Computed values

Formula, Space group, Method, Result
GaFe5, "Cmmm, No. 65", DFT (r2SCAN), net magnetic moment 2.19 μB per atom
ordered Ga0.5Al1.5O3, "P21/m, No. 11", DFT (r2SCAN), volume 9.7 Å³ per atom